formula	space group	case	method	remark	surface energy [J/m2]
(33-1)-oriented CdO3Zn2 surface	Cc	-	r2SCAN meta-GGA	-	1.06
(001)-oriented S2Zr9 surface	I4_1/amd	-	r2SCAN meta-GGA	-	1.50
OsGe	P213	(110) surface	r2SCAN meta-GGA	-	1.78
(021)-oriented AgTe5 surface	Cmcm	-	r2SCAN meta-GGA	-	0.21
(111)-oriented BeOs3Ti4 surface	Im-3m	-	r2SCAN meta-GGA	-	3.13
(103)-oriented Se2TeY2 surface	Immm	-	r²SCAN+rVV10	-	0.59
SrTi(BO3)2	R-3	(10-14) surface	r2SCAN meta-GGA	-	0.72
(02-21)-oriented δ-Al3Ni2 surface	P-3m1	no spin	r2SCAN meta-GGA	-	2.00
(010)-oriented Ge2Li4N6Sr3 surface	C2/m	-	r2SCAN meta-GGA	-	0.97
(10-11)-oriented Ga2N3Zr5 surface	R-3m	-	r2SCAN meta-GGA	-	1.82
(10-14)-oriented 6H-Ba4O9Ta2 surface	P6_3/m	-	r2SCAN meta-GGA	-	0.74
(411)-oriented AlCa2NiO5 surface	Ima2	-	r2SCAN meta-GGA	-	1.45
(10-11)-oriented GeLi4Mg surface	P6/mmm	-	r2SCAN meta-GGA	-	0.70
Mg2Cr3TiS8	R-3m	(01-15) surface	r2SCAN meta-GGA	may be polar	0.84
Sr2Rh5B4	Fmmm	(133) surface	r2SCAN meta-GGA	-	1.65
(110)-oriented cubic perovskite CoO3Sr surface	Pm-3m	-	r2SCAN meta-GGA	-	0.95
Na3BeH5	I4/mcm	(112) surface	r2SCAN meta-GGA	perhaps lowered by a distortion	0.35
(010)-oriented O6PbSrTi2 surface	Amm2	-	r²SCAN+U	-	1.06
ScNi3	Pm-3m	(100) surface	r2SCAN meta-GGA	-	2.16
(100)-oriented Ca2In surface	Pnma	-	r2SCAN meta-GGA	perhaps lowered by a distortion	0.71
(40-1)-oriented CsLiO4Zn3 surface	Cm	-	r2SCAN meta-GGA	may be polar	0.51
(011)-oriented Ge5Si11 surface	P1	-	r2SCAN meta-GGA	may be polar	1.48
Sr2FeAl3O8	P21	(001) surface	r2SCAN meta-GGA	-	1.21
(10-11)-oriented Al10MgO16 surface	R3m	-	r²SCAN+rVV10	may be polar	1.95